Formula, Method, Remark, Shortest distance to an Mo atom at the most stable adsorption site [Å], "Δz from the clean surface's topmost atom, at the most stable binding site [Å]", Bader charge at the lowest-energy site [e], "Adatom local spin magnetic moment, magnitude, by Hirshfeld analysis at the energetically most favorable site [μB]"
isolated Rh adatom on Mo(211), r2SCAN+rVV10, the program warned about an electronic state; the slab's magnetism may be an artefact, 2.48, 1.13, -0.76, 0.02